According to rev-vdW-DF2, CSe2 [P42/mnm] (at 6 GPa) has a calculated minimum direct band gap of 1.198 eV.

According to GW (G0W0@HSE06), C18H14O2Se2 [P-1] (+1.5% biaxial strain in the (010) plane, other dimensions held) has a calculated minimum direct band gap of 2.653 eV.

At the HSE06 level, HfRb4S4 [I-42m] (under 1 GPa pressure) shows a calculated minimum direct band gap of 3.557 eV.

According to HSE06, GaIn3P3As [Amm2] has a calculated minimum direct band gap of 0.962 eV.